Simulation summary

Within r2SCAN, C at the asymmetric 52.2° grain boundary (3 -4 0)/(2 -11 10) (Σ75) in fcc Cu (lowest arrangement found, 4.17 solute atoms per nm²) (remark: not checked against measurements; the solute changed the boundary's structure; a lower structure may exist) is found to have a per-solute average segregation energy vs. the ground-state site in bulk Cu, negative if bound of -1.32 eV.